Calculated properties

When the Σ17 (334)[1-10] symmetric tilt grain boundary in bcc Mo is calculated with PBEsol (remark: the same calculation in r2SCAN missed its lab check), the grain boundary energy is 1.948 J/m².
When an adlayer of NO on Pt(111) (1.29 nm² cell) is calculated with RPBE//rev-vdW-DF2, the mean adsorption energy per adsorbate (negative if bound) (12.4 per nm²) is -0.68 eV.
When the reaction dmbd* + O* → CH3C(CH)C(CH2)CH3* + OH* on Ru(10-11) (dmbd: 2,3-dimethylbutadiene) is calculated with RPBE//rev-vdW-DF2, the activation barrier from the separately adsorbed reactants is 1.28 eV.
When w-ZnO:Ca with Ca at 8.33% of cation sites ((0001)-oriented film at +1% biaxial strain, single Zn$_{44}$Ca$_4$O$_{48}$ special quasirandom structure) is calculated with r²SCAN (remark: the same calculation in r2SCAN+rVV10 missed its lab check), the optical permittivity perpendicular to c is 4.18 and the optical permittivity along c is 4.20.
When a Ga atom (bonded to 4 O at 1.82 to 1.92 Å) in amorphous InGaZnO$_4$ generated with a cooling rate of 270 K/ps (defect-free quenched configuration #5) is calculated with r2SCAN with semicore states (remark: such values missed their lab check; a learned potential made the glass), the quadrupole coupling C_Q of ⁷¹Ga is 17.5 MHz.
We ran r2SCAN + spin-orbit coupling on Ni$_2$ZrSn [#225] (DFT-r2SCAN optimised crystal structure) and found that its ballistic conductance per area (across the (001) plane) is 0.526 ×10¹⁵ S/m², its ballistic conductance per area (across the (110) plane) is 0.540 ×10¹⁵ S/m² and its ballistic conductance per area (across the (111) plane) is 0.563 ×10¹⁵ S/m².
When an I atom (bonded to 4 F, and to Cu of the surface) of intact adsorbed IF5 on clean Cu(111) (coverage 1.14 × 10¹⁴ cm⁻²) is calculated with r2SCAN ΔSCF on r2SCAN+rVV10 geometries (remark: its lab check passed, but had no case like this; partly dissociated, with a bond stretched by over 18%), the core-level I 3d5/2 binding energy (from the Fermi level, calibrated to one measured line) is 622.53 eV.
When a (001)-oriented ferroelectric KNbO$_3$ film (P4mm) sandwiched between short-circuited TiC(001) electrodes (17 cation planes thick, ending in NbO2, rock-salt TiC strained to fit the film, abrupt single-domain model) is calculated with r2SCAN+rVV10 (remark: not checked against measurements), the mean out-of-plane polar cation-anion offset in the bulk is 0.14 Å.
When NEt3 adsorbed on amorphous SiO2 with 2.1 OSiMe3 and 2.1 OH per nm² (coverage 0.69 per nm², intact) is calculated with r2SCAN+rVV10 (remark: one small patch, and a learned potential made the glass; the surface is metastable, as it has a lower form), the net Bader charge on the adsorbate is 0.01 e and the vacuum level shift on adsorption is 0.14 eV.
When the reaction Mo(CO)6 → Mo(CO)5* + CO at a full inhibitor layer of ethanethiol (bound by EtSH + OH* → C2H5S* + H2O; 4.5 per nm²) on amorphous Al$_2$O$_3$ surface with an OH density of 7.2 nm⁻² (surface cell area 1.11 nm²) is calculated with rev-vdW-DF2//r2SCAN+rVV10 (remark: not checked against measurements; one patch of a glass that a learned potential made; the slab has a lower form), the reaction energy (from the separated reactants to the adsorbed products) is 2.16 eV and the reaction energy (from the separated reactants to the separated products) is 2.07 eV.
We ran HISS on interstitial hydrogen close to the interface between Al$_2$O$_3$ and GaN(0001) (interface 1: Ga-face GaN(0001)/Al$_2$O$_3$, 2.5 Å into GaN, coordination: 1 N (q = +1), 2 Ga (q = -1)) (remark: one site in one model; its depth differs with its charge; the same calculation in HSE06 missed its lab check) and found that its effective correlation energy U (charge 0) is -2.74 eV.
We ran PBEsol on He$_{i}$ diffusion in rock-salt TiC (path: the lowest for long-range travel) (remark: it may have changed its form; not checked against measurements) and found that its migration barrier at +2% biaxial strain in the (001) plane in the most favourable orientation is 0.140 eV.
When Bi_3 cluster adsorbed on W(110) (most stable isomer lying flat on the surface) is calculated with r2SCAN+rVV10, the shortest Bi-Bi distance within the cluster is 3.25 Å, the shortest distance to a surface W atom is 2.76 Å, the net Bader charge on the cluster is -0.37 e, the net Hirshfeld spin moment on the cluster is 0.0 μB and the adhesion energy against the free cluster frozen in this shape (positive if bound) is 10.27 eV.
When isolated Co atom on substrate-free single-layer h-BN with a 21.8° misorientation tilt boundary of pentagons and heptagons having homonuclear B-B bonds is calculated with HSE06+rVV10 on r2SCAN+rVV10 geometries (remark: not checked against measurements; assumes that the spin changes freely), the barrier to pass through the sheet from where it lands (from above) is 2.24 eV and the barrier to pass through the sheet from where it lands (from below) is 1.97 eV.
We ran ωB97X-D3(BJ) on the reactant complex of the gas-phase reaction Hf(N(CH3)2)4 + cyclo[NHSiH2NHSiH2] → Hf(cyclo[NSiH2NHSiH2])(N(CH3)2)3 + HN(CH3)2 (singlet; second reactant: a molecular model of a silazane ring of two Si; surface modeled: silicon nitride) and found that its total Hirshfeld charge on the first reactant's atoms is 0.06 e.
We ran PBEsol on t-Hf$_{0.5}$Zr$_{0.5}$O$_2$:Al (P42/nmc) with 6.25% Al on the cation sublattice and 1.56% charge-compensating V_O on the O sublattice (lattice-matched to the polar phase's (111) plane under +1% biaxial strain, own minimum-energy orientation, cation disorder from a single Hf$_{15}$Zr$_{15}$Al$_2$O$_{63}$ SQS) (remark: the same calculation in r2SCAN+rVV10 missed its lab check; the tetragonal cell is distorted, and is tetragonal only on average) and found that its mean static permittivity (at fixed strain) is 43.3, its static permittivity normal to the film (at fixed strain, with its fourfold axis at about 55° to the film's normal) is 42.4, its lowest principal static permittivity (at fixed strain) is 19.8, its middle principal static permittivity (at fixed strain) is 52.1 and its highest principal static permittivity (at fixed strain) is 57.9.
We ran r2SCAN + spin-orbit coupling on MnP-type PdGe (r²SCAN geometry, b < a < c setting) and found that its ballistic conductance per area (across the (111) plane) is 0.511 ×10¹⁵ S/m².
We ran r2SCAN+rVV10 with its own Born charges and ε∞ on rutile-phase TiO$_2$ with 4 substitutional Hf on the Ti sublattice per 8-formula-unit supercell (one stress-free SQS cell, Cm symmetry, axes of ideal rutile with a ≤ b, monodomain, T = 0 K, fixed strain) (remark: this method missed its lab check; the cell is polar, so this may be a frozen ferroelectric's response; undoped rutile TiO2 comes out much too soft) and found that its static permittivity along a is 50.1, its static permittivity along b is 50.1 and its static permittivity along c is 96.6.
When P on Ga's site in wurtzite GaN [P63mc] is calculated with DD-RSH-CAM + a hydrogenic model with r2SCAN's band mass, the transition level above valence band (+2/+1) is 3.52 eV, the transition level below conduction band (+2/+1) is 0.11 eV, the transition level above valence band (+1/0) is 3.61 eV and the transition level below conduction band (+1/0) is 0.03 eV.
When gaseous [Y(OEt)3]2 is calculated with PBE0-D3(BJ), the dipole moment is 0.03 D, the HOMO energy is -6.99 eV, the calculated HOMO-LUMO gap is 6.40 eV, the zero-point energy is 1099.4 kJ/mol, the standard entropy at 298 K is 848 J/(mol K) and the harmonic wavenumber of the strongest infrared band is 1200 cm-1.
We ran ωB97X-D3(BJ) on gaseous ICl2 (name: iodine dichloride) and found that its I-Cl distance (center to ligand) is 2.406 Å and its Cl-I-Cl angle is 148 degrees.
We ran ωB97M-V//ωB97X-D3(BJ) on the electron-induced loss of a singly charged chlorine cation from gas-phase WCl$_5$(OH) leaving neutral WCl$_4$(OH) and 2 free electrons (remark: not checked against measurements) and found that its thermochemical threshold energy at 0 K is 14.87 eV.
We ran transition-state theory on optB88-vdW//r2SCAN+rVV10 on H2O adsorbed on a full inhibitor layer of acetic acid (bound by AcOH → C2H3O2* + ½ H2; 5.6 per nm²) on bare TiN(100) slab (surface cell area 1.78 nm²) (remark: r2SCAN+rVV10 missed its lab check on layers' densities and losses) and found that its Arrhenius activation energy of molecular desorption (250 °C) is 0.59 eV, its log10 of the rate constant of molecular desorption in s⁻¹ (150 °C) is 8.7, its log10 of the rate constant of molecular desorption in s⁻¹ (250 °C) is 10.0, its log10 of the rate constant of molecular desorption in s⁻¹ (350 °C) is 10.9 and its log10 of the rate constant of molecular desorption in s⁻¹ (450 °C) is 11.6.
When an excess Ru atom in non-crystalline W$_{39}$Si$_{23}$N$_{38}$ (initial guess: largest voids, structure relaxed, mean across sites) is calculated with r²SCAN (remark: a learned potential made the glass), the Bader charge of Ru (at the easiest hop's saddle) is -0.01 e, the Bader volume of Ru (at the easiest hop's saddle) is 16.9 Å³, the magnetic moment of Ru (at the easiest hop's saddle) is 0.4 μB and the distance from Ru to its nearest atom (at the easiest hop's saddle) is 2.09 Å.